Calculated properties

r2SCAN+D3(BJ) predicts that α-BaHfP2O8 has a computed E_g (direct) of 5.703 eV.

r²SCAN predicts that Cu6MgAl [Fm-3m] (on the lattice of Pt6MgAl) (remark: without LO-TO splitting) has a highest Γ-point phonon frequency of 244 1/cm.

PET-OMat-S (machine-learned potential) gives ordered Sr2PBr0.5I0.5 [R-3m] a ΔE_f of -1.57 eV per atom.

r2SCAN+D3(BJ) gives HfTi2Te6 [P-31m] (-3% biaxial strain in the (0001) plane) a density of states N(E) averaged over approximately E_F ± 0.2 eV of 0.411 states/eV per atom and an average in-plane stress (tensile positive) of -2.796 GPa.

rSCAN gives CsZnAs [P-6m2] an atomic volume of 30.6 Å³ per atom.

PET-OMAD-S (machine-learned potential) predicts that TaTiMoP3 [R3] has a lowest zone-centre optic mode frequency (negative when imaginary) of 168.5 1/cm.

PET-OMat-S (machine-learned potential) gives PbGeO4 [I41md] (remark: without LO-TO splitting) a highest Γ-point phonon frequency of 691 1/cm.

LDA predicts that BeCd3S2Se2 [R3m] (+0.5% biaxial strain in the (10-10) plane) has a computed E_g (direct) of 0.601 eV.